Computed values

CsGdMnSe3 in Cmcm, Cl substituting for Se (next to 2 Mn), 1 in 18 by PET-OMat-S (machine-learned potential) (remark: not the ground state) → substitutional energy -0.29 eV
(100) RbBa2TaO5 surface in Immm, film thickness 6.1 Å by HSE03 → ionization energy 4.09 eV
TiNb3C2N2 in R3m by r2SCAN meta-GGA → density of states within about 0.4 eV of the Fermi energy 0.310 states/eV per atom
Ta2V2Si4AsP3 in I4mm by DFT (PBEsol) → E_form -0.62 eV atom⁻¹